Simulation summary

According to r2SCAN+rVV10, NaYGe$_2$Br$_8$ [P$\bar{1}$, #2] has a shortest Ge–Br bond length of 2.51 Å, a shortest Y–Br bond length of 2.78 Å and a shortest Na–Br bond length of 2.86 Å.
At the r2SCAN level, Li$_2$TlLaO$_4$ [I$\bar{4}$2m, #121] shows a shortest Li–O bond length of 2.01 Å, a shortest Tl–O bond length of 2.16 Å and a shortest La–O bond length of 2.38 Å.
At the r2SCAN level, Y$_8$CuSe$_4$S$_3$ [R$\bar{3}$m, #166] shows a shortest Y–Cu bond length of 2.73 Å, a shortest Y–S bond length of 2.76 Å and a shortest Y–Se bond length of 2.90 Å.
According to r2SCAN+rVV10, RbGe3P3 [Pmc21] has a shortest Ge–P bond length of 2.31 Å and a shortest Rb–P bond length of 3.39 Å.
At the r2SCAN level, Ag2Au9Al4 [P-3m1] shows a shortest Au–Al bond length of 2.58 Å, a shortest Au–Au distance of 2.82 Å and a shortest Ag–Au bond length of 2.88 Å.
At the r2SCAN level, Ca$_3$CuGa$_3$Si$_2$ [P$\bar{6}$2m, #189] shows a shortest Ga–Si bond length of 2.68 Å, a shortest Cu–Ga bond length of 2.72 Å and a shortest Ca–Cu bond length of 2.87 Å.
At the r2SCAN+rVV10 level, PdSn$_6$Bi$_2$ [P$\bar{6}$2m, #189] shows a shortest Pd–Sn bond length of 2.84 Å and a shortest Sn–Bi bond length of 3.21 Å.
At the r2SCAN level, La$_4$NiGa$_3$ [Pmm2, #25] shows a shortest Ni–Ga bond length of 2.47 Å, a shortest Ga–Ga distance of 2.62 Å, a shortest La–Ni bond length of 2.86 Å and a shortest La–Ga bond length of 3.05 Å.